Within DFT (PBEsol), wurtzite Ga0.75Sc0.25N doped with 16.7% Y on the cation sites (stress-free, single Ga28Sc12Y8N48 special quasirandom structure, collective polarization reversal through the hexagonal-BN-like intermediate) (remark: not checked against measurements) is found to have a ferroelectric switching barrier of 143.1 meV per formula unit and a total energy change on polarization reversal with the dopant configuration frozen of -3.3 meV per formula unit.